[r2SCAN+rVV10] In7S10 (R32): slope of Eg versus pressure = 5.1 meV/GPa, calculated slope of Eg versus the natural logarithm of volume = -0.10 eV, calculated aV (lowest direct gap) = -0.11 eV, K = 20.5 GPa
[DFT-r2SCAN] orthorhombic CaRh2Al10 (Cmcm): Im ε_inter at ħω = 3 eV = 19, Im ε_inter at ħω = 5 eV = 8.1